Calculated properties

We ran HSE06 ΔSCF on a Si atom (bonded to 4 O at 1.60 to 1.63 Å; 1.1 Å into the amorphous SiO2 from the interface) in a stack of SiO2 on Si(001) (model 3) (remark: atoms' shifts narrowly missed their lab check; one small model of the interface; the frozen core made Si's shifts 12% too large in test molecules; includes this model's interface dipole) and found that its ΔEB(Si 2p) referenced to the average line position inside the silicon is 3.57 eV.